{"compound": "tetragonal NbSF2", "space_group": "P4/mmm", "method": "PET-MAD-S 1.6 (machine-learned potential)", "bulk modulus [GPa]": 105}
{"compound": "AlAs", "lab value": "bulk modulus = 77 GPa (zincblende)", "method": "PET-MAD-S 1.6 (machine-learned potential)", "bulk modulus [GPa]": 68}
{"compound": "tetragonal TiCrN2", "space_group": "P4/mmm", "method": "PET-OMat-S (machine-learned potential)", "bulk modulus [GPa]": 214}
{"compound": "monoclinic InGa3As2SbP", "space_group": "Pm", "system": "1:1 superlattice", "method": "PET-OMAD-S (machine-learned potential)", "bulk modulus [GPa]": 59}
{"compound": "trigonal Ba2AgAuBi2", "space_group": "P-3m1", "system": "2:2 superlattice", "method": "RPBE", "bulk modulus [GPa]": 34}
{"compound": "TiSnO4", "space_group": "P-421m", "system": "2 + 2 superlattice", "method": "rigid-ion Morse (force field)", "bulk modulus [GPa]": 220}
{"compound": "Ni4Si3Ge", "space_group": "Pm", "method": "GFN1-xTB (tight binding)", "remark": "doubtful: it relaxed to a cell whose proportions differ from the given one's by over 8%", "bulk modulus [GPa]": 91}
{"compound": "monoclinic CoPtNi2", "space_group": "P2/m", "method": "PET-OMat-S (machine-learned potential)", "bulk modulus [GPa]": 179}
{"compound": "FeNi2", "space_group": "P-6m2", "method": "EAM (force field)", "bulk modulus [GPa]": 142}
{"compound": "hexagonal WSeS", "space_group": "P-6m2", "system": "2:2 superlattice", "method": "DFT (LDA)", "bulk modulus [GPa]": 60}
{"compound": "triclinic Y2TaNbO8", "space_group": "P1", "system": "1:1 superlattice", "method": "MACE-MPA-0 (machine-learned potential)", "bulk modulus [GPa]": 145}
{"compound": "monoclinic Ta2Nb2AsP3", "space_group": "Cm", "system": "1:1 superlattice", "method": "MACE-MPA-0 (machine-learned potential)", "bulk modulus [GPa]": 208}
{"compound": "orthorhombic NbWMo6", "space_group": "Pmmm", "system": "1:1 superlattice", "method": "optB88-vdW", "bulk modulus [GPa]": 253}
{"compound": "rhombohedral Al2CO", "space_group": "R3m", "method": "MACE-MPA-0 (machine-learned potential)", "bulk modulus [GPa]": 150}
{"compound": "tetragonal AlGaP2", "space_group": "P-4m2", "system": "3:3 superlattice", "method": "MACE-MPA-0+D3(BJ) (machine-learned potential)", "bulk modulus [GPa]": 92}
{"compound": "GaAs", "lab value": "bulk modulus = 75 GPa (cubic)", "method": "DFT-PBEsol", "bulk modulus [GPa]": 69}